Simulation summary

Crystal	System	Functional	Remark	Result
InAs	silicon interstitial	DD-RSH-CAM + a hydrogenic model with r2SCAN's band mass	a lower state may be missing; spin-orbit coupling matters here, and is left out; this method missed its lab check	(2+/1+) CTL above the VBM 0.52 eV; (2+/1+) CTL below the CBM 0.01 eV; (1+/0) CTL above the VBM 0.53 eV; (1+/0) CTL below the CBM 0.00 eV
gaseous NFCl⁻	in loosely held pieces, anion of: chlorofluoronitrogen	ωB97M-V//ωB97X-D3(BJ)	a ground state's spin is unsure	2S+1 (ground state) 3